DFT results

Mo2Cr4V (space group R-3m) | r²SCAN | volume: 12.8 Å³/atom